Calculated properties

compound	system	functional	remark	electron affinity (from the bulk band edge, mean of both faces) [eV]
free-standing (100) slab of antipolar orthorhombic (Pbca) HfO<sub>2</sub> with 6 cation layers	indexed on a 10.0 × 5.2 × 5.0 Å cell, 1×2 cell, bare	HSE06 on r2SCAN+rVV10 geometries	not checked against measurements; the k-mesh can miss a band edge	2.63